Computed values

Al₂Ga₂Au₃CuTe₈ in P4̄ by strained cells' stresses (r2SCAN) → longitudinal elastic modulus (AMSET input) 84 GPa
Pd₂HfS₄ (palladium hafnium sulfide) in I4₁/a by r2SCAN → mass density 6.90 g cm⁻³, E_hull (compound itself excluded from the hull) 54 meV/atom, cohesive energy per atom 4.75 eV per atom
intermetallic Mg₂Pd in P6₂22 by r2SCAN → energy width of the hyperbolic regime 0.00 eV, C*ab 4, CIELAB lightness 83, red–green coordinate a* 0.00, yellowness (b*) 4, lowest plasma energy ħω_p over all polarisations 5.91 eV
Ti₃BeB₅ (titanium beryllium boride) in Amm2 by r2SCAN → E_hull (compound itself excluded from the hull) 29 meV/atom, N(EF) 0.22 per eV per atom